zinc platinum oxide (Zn2PtO4) (space group Imma) by derived from HSE06, and from the study of doping limits (r2SCAN, against HSE06's band edges) → span between the two doping limits 1.20 eV